When Al at the Zn position (site 5 of 6) in magnesium zinc telluride (MgZn₆Te₇) (R3m, no. 160) (on 1 of 18 sublattice sites) is calculated with vdW-DF-cx (remark: doubtful: it includes the strain energy of another functional's geometry), the substitutional energy is 1.0 eV. We ran SevenNet-l3i5 (machine-learned potential) on Pd substituting for Y in Y2C3N6 (P-1) (1 in 6) and found that its substitutional energy is 8.0 eV. When Sb at the Cd position in ordered CsMg₀.₅Cd₀.₅P (P-4m2, no. 115) (on 1 of 8 sublattice sites) is calculated with GGA-PBEsol, the substitutional energy is 1.9 eV. We ran DFT-LDA on Hf substituting for Zr (site 2 of 3) in Zr3Ta4C7 (Cm) (1 in 9) (remark: doubtful: it includes the strain energy of another functional's geometry) and found that its substitutional energy is -0.2 eV.